Calculated properties

| Crystal | Space group | System | Method | Result |
|---|---|---|---|---|
| Cs2CaMn2Te4 | C2/m | ε_biax = +2.4% in the (010) plane | HSE06 | computed bandgap 2.8 eV |
| YAg | Cmcm | - | HSE06 | electronic DOS in a window of about ±0.2 eV centered on the Fermi energy 0.639 states/eV per atom; mean Fermi velocity ⟨v_F⟩ 3.726 10⁵ m/s; shear modulus (VRH average) 15.00 GPa; VRH-averaged elastic modulus E 41.60 GPa; Poisson's ratio (Hill) 0.387; longitudinal wave velocity of the polycrystalline aggregate 3.522 km s⁻¹ |